Calculated properties

| Formula | Space group | Functional | Mean atomic volume [Å3/atom] |
|---|---|---|---|
| tetragonal Pd-Ni-Sn compound Pd2NiSn | P4/mmm, tetragonal | PET-OMat-S (machine-learned potential) | 15.4 |